Crystal & Case & Functional & Remark & Result \\
\hline
CoSi2 growth on the Si-terminated CoSi2(111) surface by thermal ALD with sequential pulses of Co(iPr-MeAMD)2 and then SiH2I2 & doses: 10 Pa for 2 s then 100 Pa for 10 s, with 5 s purges, iPr-amd: N,N'-diisopropylacetamidinate & a mean-field microkinetic model on rev-vdW-DF2 (worse than guessing on published processes) & this model missed its lab check; growth from the precursor alone may be false; the precursor already loosens a ligand as it lands; the model has no sink for the precursor's carbon, so any that stays limits growth; saturation is unsure, as dense layers rebuild the surface; self-limited growth, off the film's composition, with solid C favoured; not yet steady; growth that counts as self-limited may still rise with the dose & net Co growth per cycle (300 °C) 3.0 atoms/nm²; net Si growth per cycle (300 °C) 0.23 atoms/nm² \\
thermal ALD of Co on Co(0001) from CoCp2, then O2 & doses: 10 Pa for 2 s then 100 Pa for 10 s, with 5 s purges & a mean-field microkinetic model on optB88-vdW//rev-vdW-DF2 (worse than guessing on published processes) & this model missed its lab check; the growth of metal is probably false, as such processes give oxides; the model has no sink for the precursor's carbon, so any that stays limits growth; self-limited growth & net Co growth per cycle (400 °C) 2.2 atoms/nm² \\
thermal ALD of CoSi on Co/Si-terminated CoSi(100) using the pulse sequence Co(acac)3/SiHCl3/H2 & doses: 10 Pa for 2 s then 100 Pa for 10 s then 100 Pa for 10 s, with 5 s purges, acac: acetylacetonate & a mean-field microkinetic model on rev-vdW-DF2 (worse than guessing on published processes) & this model missed its lab check; the model has no sink for the precursor's carbon, so any that stays limits growth; some by-products' volatility is assumed; no growth of CoSi, with solid SiO2 favoured; that may be false, as this functional puts deposition too far uphill & net Co growth per cycle (100 °C) 0.0080 atoms/nm²; net Si growth per cycle (100 °C) 0.0088 atoms/nm² \\